Relaxed structures from a DFT study of these cases:
- solid Fe(C7H7O2)(C5H5) (C7H7O2 has SMILES COC([O-])=C1C=CC=C1); molecular crystal
- gaseous Fe(C7H7O2)(C5H5) (C7H7O2 has SMILES COC([O-])=C1C=CC=C1)

They can include metastable forms, forms that only their symmetry keeps from distorting, and reference structures, such as a clean host or a free molecule. Many lattices were held, and may come from another functional.

The crystal (Fe(C7H7O2)(C5H5)), relaxed in rev-vdW-DF2 with the lattice free:
{"group": "P2_1/c", "cell": {"a": 15.709, "b": 5.888, "c": 22.855, "beta": 107.64}, "sites": [["C", "4e", 0.0377, 0.6203, 0.8245], ["C", "4e", 0.0432, 0.7292, 0.4611], ["C", "4e", 0.0675, 0.6588, 0.3127], ["C", "4e", 0.0704, 0.5048, 0.4501], ["C", "4e", 0.115, 0.0197, 0.3493], ["C", "4e", 0.1217, 0.6359, 0.9858], ["C", "4e", 0.1595, 0.527, 0.6902], ["C", "4e", 0.1635, 0.6631, 0.3304], ["C", "4e", 0.1659, 0.0018, 0.9682], ["C", "4e", 0.1687, 0.5211, 0.6297], ["C", "4e", 0.1829, 0.1926, 0.2173], ["C", "4e", 0.1927, 0.6144, 0.8532], ["C", "4e", 0.1976, 0.2028, 0.1194], ["C", "4e", 0.1982, 0.7206, 0.4907], ["C", "4e", 0.2061, 0.1645, 0.6736], ["C", "4e", 0.2927, 0.7134, 0.0087], ["C", "4e", 0.372, 0.6762, 0.7457], ["C", "4e", 0.3761, 0.6822, 0.684], ["C", "4e", 0.3956, 0.0926, 0.53], ["C", "4e", 0.3956, 0.0505, 0.2688], ["C", "4e", 0.3986, 0.1277, 0.3304], ["C", "4e", 0.4019, 0.0383, 0.1689], ["C", "4e", 0.4094, 0.0582, 0.8976], ["C", "4e", 0.4132, 0.1836, 0.2207], ["Fe", "4e", 0.1189, 0.7408, 0.4029], ["Fe", "4e", 0.2871, 0.0583, 0.1932], ["H", "4e", 0.0246, 0.5137, 0.2948], ["H", "4e", 0.0253, 0.1342, 0.9298], ["H", "4e", 0.0256, 0.2121, 0.5501], ["H", "4e", 0.0314, 0.0713, 0.6822], ["H", "4e", 0.1148, 0.1953, 0.3643], ["H", "4e", 0.1239, 0.043, 0.4979], ["H", "4e", 0.1405, 0.673, 0.7127], ["H", "4e", 0.1579, 0.6623, 0.5975], ["H", "4e", 0.1846, 0.2393, 0.2637], ["H", "4e", 0.2073, 0.5218, 0.3286], ["H", "4e", 0.208, 0.146, 0.9655], ["H", "4e", 0.2145, 0.2412, 0.5788], ["H", "4e", 0.2284, 0.5113, 0.1809], ["H", "4e", 0.262, 0.5606, 0.8717], ["H", "4e", 0.3516, 0.1143, 0.9116], ["H", "4e", 0.3554, 0.6836, 0.2713], ["H", "4e", 0.3604, 0.6721, 0.1532], ["H", "4e", 0.3912, 0.2217, 0.03], ["H", "4e", 0.409, 0.0865, 0.1246], ["H", "4e", 0.4099, 0.627, 0.3934], ["H", "4e", 0.4223, 0.0332, 0.4935], ["H", "4e", 0.4325, 0.1384, 0.7244], ["H", "4e", 0.4375, 0.0278, 0.5745], ["H", "4e", 0.4712, 0.1208, 0.9308], ["O", "4e", 0.304, 0.0142, 0.5176], ["O", "4e", 0.3553, 0.6541, 0.5148], ["O", "4e", 0.3989, 0.5001, 0.8733], ["O", "4e", 0.4023, 0.1436, 0.8364]]}

A free molecule (12 C, 1 Fe, 12 H and 2 O atoms), relaxed in rev-vdW-DF2:
27
pbc="F F F"
H -2.866 -2.186 2.833
H -1.382 -3.207 2.961
H -2.214 -3.05 1.387
H -1.434 -1.209 -1.341
H -2.287 1.324 -0.881
H 0.902 -1.078 -2.698
H -0.461 3.026 -1.945
H 1.51 1.542 -3.07
H 1.151 3.039 0.865
H 3.12 1.574 -0.278
H -0.684 1.322 1.901
H 2.504 -1.062 0.05
O 0.386 -2.662 1.093
O -1.203 -1.331 2.041
C -0.016 -1.546 1.397
C -1.96 -2.528 2.321
C -0.943 -0.297 -1.674
C -1.389 1.041 -1.425
C 0.297 -0.229 -2.388
C -0.423 1.94 -1.986
C 0.619 1.155 -2.581
C 1.209 1.953 0.849
C 2.253 1.176 0.244
C 0.238 1.055 1.391
C 1.936 -0.207 0.408
C 0.69 -0.288 1.126
Fe 0.447 0.732 -0.599

A free molecule (12 C, 1 Fe, 12 H and 2 O atoms), relaxed in rev-vdW-DF2:
27
pbc="F F F"
H 3.273 1.951 2.569
H 1.69 1.51 3.319
H 1.938 3.163 2.684
H -2.63 -1.172 1.048
H -2.535 -2.423 -1.36
H -0.117 -1.081 2.043
H 0.043 -3.112 -1.843
H 1.539 -2.288 0.265
H -2.079 0.429 -2.788
H 0.484 -0.263 -3.315
H -2.137 1.647 -0.35
H 2.018 0.523 -1.211
O -0.352 2.248 1.798
O 1.775 1.661 1.228
C 0.435 1.785 0.983
C 2.189 2.103 2.539
C -1.744 -1.595 0.579
C -1.692 -2.253 -0.693
C -0.414 -1.553 1.108
C -0.329 -2.616 -0.949
C 0.461 -2.183 0.165
C -1.222 0.629 -2.149
C 0.136 0.262 -2.428
C -1.262 1.265 -0.87
C 0.947 0.668 -1.323
C 0.083 1.298 -0.356
Fe -0.499 -0.605 -0.692
